compound & system & functional & remark & ¹⁷O quadrupole coupling constant (C_Q) [MHz] \\
\hline
InGaZnO$_4$ with an amorphous structure & O atom (bonded to 2 In and 1 Zn; 3.70 Å from the defect) at an O vacancy holding one H (charge +1; as H on metal; the missing O was bonded to 3 In; nearest metals In at 2.0 Å, In at 2.1 Å, In at 2.3 Å, Zn at 3.1 Å and In at 3.1 Å) & LAK on r2SCAN geometries & such values missed their lab check; a learned potential made the glass & 2.86 \\